Computed values

InGaNAs (space group R3m), +2% uniaxial strain along [0001] / PW91 / electronic DOS in a window of about ±0.2 eV centered on the Fermi energy: 0.122 states/eV per atom
TiVMnFe (space group P4mm) / DFT (PBEsol) / atomic volume: 12.0 Å³/atom
CoCuIn3 (space group P3m1) / DFT (PBE) / volumetric mass density: 8.250 g cm⁻³ / mean NN distance: 2.655 Å / unit cell dimension a: 4.488 Å / c-axis lattice parameter: 5.388 Å / average distance from the In site to its first coordination shell: 2.969 Å
MgZnSSe (space group P3m1), at 1.5 GPa / DFT (PBEsol) / effective mass of electrons: 0.18 mₑ
alabandite (MnS) / DFT (PBE) (remark: not the ground state) / net magnetization: 2.23 μB/atom
TaWO5 (space group Pmma) / r2SCAN meta-GGA / electronic DOS in a window of about ±0.4 eV centered on the Fermi energy: 0.254 states/eV per atom
hcp Al, +4.5% [1-100]/[11-20] shear strain / EAM (force field) / lowest zone-centre optic mode frequency (negative when imaginary): 123.9 cm⁻¹
ordered Sn1.5Ge0.5SiN4 (space group Pm) / DFT (PBE) / calculated band gap: 0.99 eV